{"formula": "GaY6S4", "sg": "#63", "xc": "r2SCAN+rVV10", "density [g/cm³]": 4.86, "energy above competing phases [meV/atom]": -5, "cohesive energy [eV/atom]": 5.62, "states at Fermi level [per eV per atom]": 0.48}
{"formula": "Ca11Bi10", "sg": "I4/mmm", "xc": "r2SCAN+rVV10", "density [g/cm³]": 6.37, "energy above competing phases [meV/atom]": -7, "cohesive energy [eV/atom]": 3.35, "states at Fermi level [per eV per atom]": 0.26}
{"formula": "RhH2", "sg": "Fm-3m", "xc": "r2SCAN meta-GGA", "density [g/cm³]": 8.60, "energy above competing phases [meV/atom]": 29, "cohesive energy [eV/atom]": 3.37, "states at Fermi level [per eV per atom]": 0.24}
{"formula": "Co9Si4B2", "sg": "#121", "xc": "r2SCAN meta-GGA", "density [g/cm³]": 7.39, "energy above competing phases [meV/atom]": -4, "cohesive energy [eV/atom]": 5.25, "states at Fermi level [per eV per atom]": 0.28}
{"formula": "AlCu", "sg": "#221", "case": "spin-unpolarized", "xc": "r2SCAN meta-GGA", "density [g/cm³]": 5.82, "cohesive energy [eV/atom]": 3.91, "states at Fermi level [per eV per atom]": 0.263, "expt.": "AlCu (body-centered orthorhombic): density 5.13 g/cm³"}
{"formula": "PdCa2Si", "sg": "#11", "xc": "r2SCAN meta-GGA", "density [g/cm³]": 3.61, "energy above competing phases [meV/atom]": 51, "cohesive energy [eV/atom]": 3.91, "states at Fermi level [per eV per atom]": 0.28}
{"formula": "ordered ZnTe0.2Se0.8", "sg": "#160", "xc": "r2SCAN meta-GGA", "density [g/cm³]": 5.36, "energy above competing phases [meV/atom]": 19, "cohesive energy [eV/atom]": 2.74}
{"formula": "L11 CuNi", "xc": "r2SCAN+rVV10", "density [g/cm³]": 9.44, "energy above competing phases [meV/atom]": 39, "cohesive energy [eV/atom]": 4.48, "states at Fermi level [per eV per atom]": 0.57}
{"formula": "AlZn2CuSe4", "sg": "#121", "xc": "r2SCAN meta-GGA", "density [g/cm³]": 5.04, "energy above competing phases [meV/atom]": -1, "cohesive energy [eV/atom]": 3.37}
{"formula": "NiBiO4", "sg": "#109", "xc": "r2SCAN+U", "density [g/cm³]": 7.82, "energy above competing phases [meV/atom]": 97}
{"formula": "Sn2CdTe", "sg": "#122", "xc": "r2SCAN+rVV10", "density [g/cm³]": 5.51, "cohesive energy [eV/atom]": 2.57, "states at Fermi level [per eV per atom]": 0.014}
{"formula": "Ba3HoCr4P8O32", "sg": "#5", "xc": "r2SCAN+U", "density [g/cm³]": 4.12, "energy above competing phases [meV/atom]": 42}
{"formula": "CaC2-type BaO2", "xc": "r2SCAN meta-GGA", "density [g/cm³]": 5.65, "cohesive energy [eV/atom]": 4.66, "expt.": "density 5.43 g/cm³ (tetragonal)"}
{"formula": "CrMg2Y3S8", "sg": "#166", "xc": "r2SCAN meta-GGA", "density [g/cm³]": 3.19, "energy above competing phases [meV/atom]": 60, "cohesive energy [eV/atom]": 4.97}
{"formula": "Gd2Te3", "sg": "#115", "xc": "r2SCAN meta-GGA", "density [g/cm³]": 7.14, "energy above competing phases [meV/atom]": 41, "cohesive energy [eV/atom]": 4.59, "expt.": "Gd2Te3 (orthorhombic, Pnma): density 7.7 g/cm³ (298 K)"}
{"formula": "Zn15Ge16BiP32", "sg": "#82", "xc": "r2SCAN meta-GGA", "density [g/cm³]": 4.27, "energy above competing phases [meV/atom]": 43, "cohesive energy [eV/atom]": 3.27, "states at Fermi level [per eV per atom]": 0.16}
{"formula": "BiKO2", "sg": "#15", "xc": "r2SCAN meta-GGA", "density [g/cm³]": 6.09, "energy above competing phases [meV/atom]": -42, "cohesive energy [eV/atom]": 3.68}
{"formula": "TcK2N3", "sg": "#63", "xc": "r2SCAN meta-GGA", "density [g/cm³]": 3.02, "cohesive energy [eV/atom]": 4.04}
{"formula": "LiLa2FeO6", "sg": "R-3", "xc": "r2SCAN+U", "density [g/cm³]": 6.43, "energy above competing phases [meV/atom]": -28}
{"formula": "Hf3GeN", "sg": "#6", "case": "spin-unpolarized", "xc": "r2SCAN meta-GGA", "density [g/cm³]": 12.69, "cohesive energy [eV/atom]": 6.71, "states at Fermi level [per eV per atom]": 0.44}
{"formula": "BiY3S6", "sg": "#11", "xc": "r2SCAN meta-GGA", "density [g/cm³]": 4.62, "energy above competing phases [meV/atom]": 24, "cohesive energy [eV/atom]": 5.12}
{"formula": "FeCoBi2O6", "sg": "#99", "xc": "r2SCAN meta-GGA", "density [g/cm³]": 7.96, "energy above competing phases [meV/atom]": 34, "cohesive energy [eV/atom]": 4.46}
{"formula": "beta-IrTi", "sg": "#221", "xc": "r2SCAN+rVV10", "density [g/cm³]": 13.42, "cohesive energy [eV/atom]": 7.09, "states at Fermi level [per eV per atom]": 0.962}
{"formula": "CuSc5Se4", "sg": "I4/m", "xc": "r2SCAN meta-GGA", "density [g/cm³]": 4.98, "energy above competing phases [meV/atom]": 28, "cohesive energy [eV/atom]": 4.90, "states at Fermi level [per eV per atom]": 0.30}